Calculated properties

Formula; Symmetry; System; Functional; Remark; Log10 of the vacancies per host atom needed to trap half of the B (100 °C); Log10 of the vacancies per host atom needed to trap half of the B (400 °C); Log10 of the vacancies per host atom needed to trap half of the B (800 °C)
cubic Au; Fm-3m, no. 225; bound vacancy–boron pair; PBEsol on rescaled r²SCAN geometries; not checked against measurements; -2.4; -1.7; -1.3
Ti2CN; I41/amd; B trapped at a vacancy of Ti; RPBE on rescaled r²SCAN geometries; not checked against measurements; -53.3; -29.8; -18.8